NbP (niobium phosphide) (space group Pnma, No. 62), cell parameters taken from WP | DFT (r2SCAN) | electronic DOS in a window of about ±0.2 eV centered on the Fermi energy 0.333 states/eV per atom
Bi2Te5 (space group C2/m) | HSE06+D3(BJ) | electronic DOS in a window of about ±0.2 eV centered on the Fermi energy 0.056 states/eV per atom
AlNbHf$_2$ (space group P4/mmm, No. 123), cell parameters taken from Hf$_2$ZrAl | WC | electronic DOS in a window of about ±0.2 eV centered on the Fermi energy 1.031 states/eV per atom | avg. Fermi velocity v$_F$ 3.046 10⁵ m/s
WOF$_3$ (space group Cmcm, No. 63), +2.4% biaxial strain parallel to (100), zero out-of-plane strain | LAK | electronic DOS in a window of about ±0.2 eV centered on the Fermi energy 0.701 states/eV per atom
BSi$_2$Sb (space group I$\bar{4}$2d, No. 122) | DFT (LDA) | electronic DOS in a window of about ±0.2 eV centered on the Fermi energy 0.078 states/eV per atom
CrZnO$_3$ (space group R$\bar{3}$, No. 148) | r²SCAN+rVV10 | electronic DOS in a window of about ±0.2 eV centered on the Fermi energy 0.569 states/eV per atom | spin polarization ratio near the Fermi energy 100 % | maximum atom-resolved spin moment 1.930 μ_B
AlW (space group P4/mmm, No. 123) | HSEsol | electronic DOS in a window of about ±0.2 eV centered on the Fermi energy 0.437 states/eV per atom | avg. Fermi velocity v$_F$ 8.822 10⁵ m/s
Si$_4$GeC$_3$ (space group P$\bar{4}$3m, No. 215), -1.6% (001) biaxial strain | HSE03 | electronic DOS in a window of about ±0.2 eV centered on the Fermi energy 0.087 states/eV per atom | strain energy 6.882 meV per atom | avg. in-plane stress (+ = tension) -5.570 GPa
AlIn$_2$NSb$_2$ (space group P3m1, No. 156) | r²SCAN-L | electronic DOS in a window of about ±0.2 eV centered on the Fermi energy 0.180 states/eV per atom
AlCr$_6$Si (space group P4/mmm, No. 123) | DFT (PBEsol) (remark: doubtful) | electronic DOS in a window of about ±0.2 eV centered on the Fermi energy 0.733 states/eV per atom | spin polarization ratio near the Fermi energy -12.55 % | polycrystalline shear modulus in the Voigt-Reuss-Hill approximation 106.8 GPa | polycrystalline Young's modulus (Hill) 267.7 GPa | C$_{11}$ 314.4 GPa | C$_{12}$ 81.09 GPa
Lu$_4$O (space group Pm$\bar{3}$m, No. 221) | DFT (PBEsol) (remark: doubtful) | electronic DOS in a window of about ±0.2 eV centered on the Fermi energy 1.108 states/eV per atom
Zn$_3$PdSr (space group I4mm, No. 107) | DFT (PBEsol) | electronic DOS in a window of about ±0.2 eV centered on the Fermi energy 0.445 states/eV per atom | polycrystalline shear modulus in the Voigt-Reuss-Hill approximation 15.65 GPa | polycrystalline Young's modulus (Hill) 43.47 GPa | C$_{11}$ 85.68 GPa | C$_{12}$ 42.07 GPa | C$_{13}$ 65.17 GPa